{"compound": "amorphous Ta2O5 with 4.7 OH per nm²", "system": "Si atom (in C5H16NSi, which has no bond to the surface; bonded to 3 C and N) of reacted SiMe3(NMe2) (turned into C5H16NSi (with H from the slab, with no bond to the surface)), coverage 0.79 per nm²", "method": "r2SCAN+rVV10", "remark": "one small patch, and a learned potential made the glass; the surface is metastable, as it has a lower form; other products may be lower", "shortest bond length Si-C [Å]": 1.84, "longest bond length Si-C [Å]": 1.86, "bond length Si-N [Å]": 1.85, "height above the adsorbate-free surface's top heavy atom [Å]": 0.5}
{"compound": "clean (110)-oriented InAs surface", "system": "Si atom (in C3H9Si; bonded to 3 C, and to As of the surface) of the adsorbed product of the step SiMe3(NMe2) → SiMe3* + NMe2*, adsorbate coverage of 0.64 per nm²", "method": "r2SCAN+rVV10", "remark": "the product may have lower forms", "shortest bond length Si-C [Å]": 1.86, "longest bond length Si-C [Å]": 1.87, "bond length Si-As (to the surface) [Å]": 2.37, "height above the adsorbate-free surface's top heavy atom [Å]": 1.7}